Computed values

Si0.5Ge0.5(100)-(2×1), with one H on each dimer atom, etch step (*Si)Si(OH)3 + H2O(g) + H2O(g) → *SiH + H2O(g) + Si(OH)4(g) (H2O breaking the last Si-Si back bond, with a second H2O as the proton's relay; once the site has reacted with 2 H2O), at the Si that starts bonded to O at 1.63, O at 1.64, O at 1.65 and Si at 2.36 Å, whose 2.36 Å bond breaks, 1.22 nm² cell by HSE06-D3(BJ)//r2SCAN+rVV10 with a ωB97M-V cluster correction (remark: r2SCAN+rVV10 missed its lab check on barriers; may include the relief of strain in an etched pit; one random arrangement of the alloy) => backward barrier from the surface-bound products 2.06 eV
near-interface C dangling bond with three Si back-bonds at SiO$_2$ on both polar faces of 4H-SiC, in model 4, 0.8 Å into the 4H-SiC from interface 2, the C face, (000-1), of 4H-SiC against SiO2, total charge 0, reaction: C• + H2 → C-H + H by r²SCAN (remark: one path at one site in one model; the products have a lower arrangement; the same calculation in HSE06 missed its lab check) => reverse reaction barrier 0.15 eV, ΔE$_{rxn}$ -0.04 eV
GaAs(110), with one OH on each top Ga and one H on each top As, etch step *Ga + *AsH2 + HCl(g) → *Ga-Cl + AsH3(g) (HCl turning AsH2 into AsH3; once the site has reacted with 1 HCl), 1.35 nm² supercell by RPBE//r2SCAN+rVV10 (remark: not checked against measurements; a barrierless path may exist; a higher saddle may lie on the way; a lower path may exist; a surface atom is also pulled from its site; the saddle covers only a later part of the step; the saddle covers only part of the step; the surface is metastable, as it has a lower form) => backward barrier from the adsorbed product state 0.22 eV
an O vacancy near the interface of Al2O3 on Al0.25Ga0.75N(0001), 0.8 Å into the amorphous Al2O3 from interface 1, the Ga face, (0001), of Al0.25Ga0.75N against Al2O3, total charge 0, reaction: the O vacancy + H2 → 2 H on its cations by HISS (remark: one path at one site in one model; an end point may not be fully relaxed; more than one step, with one saddle converged; the path dips below its end; the products have a lower arrangement; not checked against measurements) => reverse reaction barrier 1.18 eV